| compound | case | functional | remark | O 1s binding energy shift in the initial-state approximation, relative to the O mean in the pristine film [eV] | initial-state contribution to the O 1s binding energy shift, referenced to the same atom with no defect present [eV] |
|---|---|---|---|---|---|
| low-density amorphous InGaZnO4 (5.53 g/cm³) | O atom (bonded to 1 In, 1 Ga and 1 Zn; 3.56 Å from the defect) at an O vacancy (charge +2; the missing O was bonded to 1 In, 1 Ga and 1 Zn; nearest metals Ga at 1.8 Å, Zn at 1.8 Å, In at 2.2 Å, Zn at 2.8 Å and Zn at 3.3 Å) | r²SCAN | not checked against measurements; a learned potential made the glass; without the cell's charged background, about 0.2 eV higher per unit of positive charge; with the core hole its sign may differ | -0.44 | -0.18 |